HSE06-D3(BJ)//r2SCAN+rVV10 predicts that the reaction AlCl2* + F* → Al vacancy + AlFCl2(g) at a top Al atom (originally bonded to 5 F) on five-coordinate site of α-AlF₃(01-12) (1.92 nm² cell) (remark: not checked against measurements; a state may be metastable) has an etch product desorption energy of 4.20 eV.

HISS gives an N vacancy near the interface of Al₀.₂₅Ga₀.₇₅N strained in-plane to the GaN(0001) lattice (4.2 Å into the GaN from interface 1, the Ga face, (0001), of GaN against Al0.25Ga0.75N, at a site bonded to 4 Ga) (remark: one site in one model; shallow levels aren't counted) a lowest-energy charge state with the Fermi level at the GaN valence band edge of 3 e and a most stable defect charge when the Fermi energy is at the bottom of the GaN conduction band of -1 e.

RPBE-D3//r2SCAN+rVV10 predicts that AlCl₃ on F-terminated wurtzite ZnO(10-10), 11.9 F per nm² (coverage 0.75 per nm², intact) (remark: not checked against measurements; the surface is metastable, as it has a lower form; at best metastable, as a reacted form is lower in r2SCAN+rVV10; a bond of the surface opens) has an adsorption energy using one-half the total energy of free Al₂Cl₆ as the zero of -0.56 eV.

PBEsol predicts that the band of the antisymmetric deformation of GeH3 bonded to Ge (2 modes per cell) at the reacting site after the step GeH4(g) → GeH3* + H* (at the two atoms of one dimer (bare Ge and bare Ge)) on Si(001)-(2×1) slab with the remaining surface sites passivated by hydrogen (2.4 nm² cell) (remark: not checked against measurements; the product may have lower forms) has an absolute IR intensity A per cell (E-field perpendicular to the surface) of 3.3 km/mol.

rev-vdW-DF2 gives BHF₂* dissociation to BHF* + F* at the (321) surface of molybdenum (remark: not checked against measurements) a reaction energy with each species adsorbed separately of -0.96 eV.

r2SCAN+rVV10 predicts that tetragonal HfO₂ (P42/nmc) (clamped to the polar phase's (111) plane at 0% biaxial strain, in its own lowest orientation) (remark: this method missed its lab check) has an energy difference from the polar Pca2_1 film, E − E_film(Pca2_1) of 81.8 meV per formula unit.

LAK on r2SCAN geometries predicts that an O atom (neighbours Ga at 1.85 Å (which has 4 O), Ga at 1.92 Å (4 O), Ga at 1.95 Å (4 O); 3.16 Å from the defect) at an O vacancy (charge +1; the missing O was bonded to 1 In and 2 Ga; nearest metals Ga at 1.9 Å, In at 2.2 Å, Ga at 2.4 Å, Ga at 3.4 Å and Ga at 3.7 Å) in amorphous ternary oxide containing indium and gallium in a mole ratio of 1 to 5 (remark: a learned potential made the glass; this form is never the stable one in HSE06) has a s-like net spin within the atom's PAW radius of 0.005 electrons and a spin-up minus spin-down p occupancy of the atom's PAW sphere of 0.035 electrons.

r2SCAN-D4//ωB97X-D3(BJ) predicts that NbI₅ + SiCl₂ → Nb(SiCl₂I)I₄ (insertion, gas phase) (remark: the same calculation in ωB97M-V missed its lab check on transition metals' reaction enthalpies; the bond is only partly broken in the product) has an enthalpy of reaction at 298 K of -138.7 kJ mol⁻¹.

harmonic transition-state theory on r2SCAN+rVV10//rev-vdW-DF2 predicts that the reaction SiH2I2* → SiH2I* + I* on Si-terminated PtSi(011) (axes b < a < c) precovered with 6.3 Cl per nm² (1.58 nm² cell) (remark: the same calculation in rev-vdW-DF2 missed its lab check on clean surfaces' barriers; the surface itself rearranges; the barrier may be too high, as the path starts above the reactants' lowest state; the layer rearranges into a higher form than its reference, and a lower one may exist) has a log10 kf(200 °C) in s⁻¹ of -3.8, a log10 kf(300 °C) in s⁻¹ of -1.1, a log10 kf(400 °C) in s⁻¹ of 0.8 and a base-10 logarithm of the per-site reverse rate constant in s⁻¹ at 300 °C and unit coverages of 2.9.

RPBE//r2SCAN+rVV10 predicts that the etch reaction ZnF2(s) + PMe3(g) → ZnF2(PMe3)(g) of bulk crystalline ZnF₂ (P42/mnm) (remark: only r2SCAN+rVV10 has a lab check's verdict) has an overall reaction energy per removed atom of 0.56 eV.

rev-vdW-DF2 predicts that the splitting of surface-bound MoOCl₂ into surface-bound MoOCl and one chlorine adatom on the molybdenum/silicon-terminated (110) face of tetragonal MoSi₂ (remark: this method puts whole depositions too far uphill) has a reaction energy with each species adsorbed separately of 0.04 eV.

HSE06 on r2SCAN+rVV10 geometries predicts that Pca2₁ Hf₀.₅Zr₀.₅O₂ with 3.12% Ca on cation sites, compensated by vacancies on 1.56% of O sites (clamped to the polar phase's (001) plane at -2% biaxial strain, in its own lowest orientation, one quasi-random Zr16Hf15CaO63 cell) (remark: not checked against measurements) has a computed bandgap energy (counting any defect levels) of 5.2 eV.

r2SCAN+rVV10 predicts that brookite TiO2 with 2 Sn for Ti in 8 formula units (one quasi-random cell, stress-free, space group Pc) (remark: not checked against measurements; the brookite cell's phonons weren't tested) has a shortest unit-cell edge of 5.221 Å, a second-longest unit-cell edge of 5.512 Å, a longest lattice parameter of 9.303 Å, a cell volume per formula unit of 33.46 Å^3 and a largest atomic shift from an ideal position of 0.10 Å.

optB88-vdW//r2SCAN+rVV10 predicts that the reaction [C6H6N]* + Ru(tmm)(CO)3 → [C6H6N]Ru(tmm)(CO)2* + CO (Ru(tmm)(CO)3 = tricarbonyl(trimethylenemethane)ruthenium) at a full inhibitor layer of aniline (bound by aniline + OH* → C6H6N* + H2O; 2.7 per nm²), less one molecule per cell, on a-TiO₂ with a surface OH coverage of 4.1 per nm² (1.46 nm² cell) (remark: not checked against measurements; one patch of a glass that a learned potential made) has a ΔEr for forming the adsorbed products from the non-interacting reactants of 0.15 eV and a ΔE, separated reactants → separated products of 0.32 eV.

ωB97M-V//ωB97X-D3(BJ) gives the gas-phase dissociation SnMe3Br⁺ → SnMe2Br⁺ + CH3 (remark: not checked against measurements) a dissociation energy D_0 of 0.74 eV.

ωB97M-V//ωB97X-D3(BJ) gives gaseous BH3(OMe2) (name: (dimethyl ether)trihydridoboron) (remark: not checked against measurements; the ion is at best metastable; a dipole-bound anion wouldn't show in this basis) an adiabatic electron affinity EA_ad (anion fragments into a weakly bound complex) of -0.53 eV.